Simulation summary

1. LaMg2Zn2Ga2 in R-3m, no. 166: r2SCAN Im ε_inter at ħω = 0.5 eV 20, Im ε_inter at ħω = 0.75 eV 22, Im ε_inter at ħω = 1 eV 22, Im ε_inter at ħω = 1.25 eV 24, Im ε_inter at ħω = 1.5 eV 28, Im ε_inter at ħω = 2 eV 25
2. Tl3Se2S in Immm, no. 71: r²SCAN+rVV10 Im ε_inter at ħω = 0.5 eV 37, Im ε_inter at ħω = 0.75 eV 7.3, Im ε_inter at ħω = 1 eV 2.2, Im ε_inter at ħω = 1.25 eV 1.1, Im ε_inter at ħω = 1.5 eV 1.6, Im ε_inter at ħω = 2 eV 16
3. Heusler Ni2HfGa: r2SCAN Im ε_inter at ħω = 0.5 eV 39, Im ε_inter at ħω = 0.75 eV 36, Im ε_inter at ħω = 1 eV 36, Im ε_inter at ħω = 1.25 eV 17, Im ε_inter at ħω = 1.5 eV 13, Im ε_inter at ħω = 2 eV 18
4. Cu3SeS in Ama2, no. 40: r2SCAN Im ε_inter at ħω = 3 eV 2.9, Im ε_inter at ħω = 5 eV 6.4
5. Pd5Cu3 in Fmmm, no. 69: r2SCAN Im ε_inter at ħω = 3 eV 9.7, Im ε_inter at ħω = 5 eV 6.3
6. CoRu3As8 in P2/m, no. 10: r2SCAN Im ε_inter at ħω = 0.5 eV 6.0, Im ε_inter at ħω = 0.75 eV 4.7, Im ε_inter at ħω = 1 eV 4.4, Im ε_inter at ħω = 1.25 eV 6.0, Im ε_inter at ħω = 1.5 eV 9.1, Im ε_inter at ħω = 2 eV 11
7. TiNb7 in I4/mmm, no. 139: r2SCAN Im ε_inter at ħω = 0.5 eV 118, Im ε_inter at ħω = 0.75 eV 33, Im ε_inter at ħω = 1 eV 20, Im ε_inter at ħω = 1.25 eV 17, Im ε_inter at ħω = 1.5 eV 15, Im ε_inter at ħω = 2 eV 15
8. BaRh2Cu in R-3m: r2SCAN Im ε_inter at ħω = 0.5 eV 49, Im ε_inter at ħω = 0.75 eV 28, Im ε_inter at ħω = 1 eV 52, Im ε_inter at ħω = 1.25 eV 33, Im ε_inter at ħω = 1.5 eV 16, Im ε_inter at ħω = 2 eV 18
9. ScNi2P2 in I4/mmm, no. 139: r2SCAN Im ε_inter at ħω = 0.5 eV 31, Im ε_inter at ħω = 0.75 eV 40, Im ε_inter at ħω = 1 eV 22, Im ε_inter at ħω = 1.25 eV 29, Im ε_inter at ħω = 1.5 eV 22, Im ε_inter at ħω = 2 eV 17
10. YZrGa in I4/mmm, no. 139: r2SCAN Im ε_inter at ħω = 0.5 eV 38, Im ε_inter at ħω = 0.75 eV 53, Im ε_inter at ħω = 1 eV 40, Im ε_inter at ħω = 1.25 eV 32, Im ε_inter at ħω = 1.5 eV 23, Im ε_inter at ħω = 2 eV 11
11. Pr4CuBr5 in C2/m, no. 12: r²SCAN+rVV10 Im ε_inter at ħω = 3 eV 3.2, Im ε_inter at ħω = 5 eV 2.8
12. V3PtC in Imma: r2SCAN Im ε_inter at ħω = 0.5 eV 57, Im ε_inter at ħω = 0.75 eV 59, Im ε_inter at ħω = 1 eV 49, Im ε_inter at ħω = 1.25 eV 36, Im ε_inter at ħω = 1.5 eV 33, Im ε_inter at ħω = 2 eV 24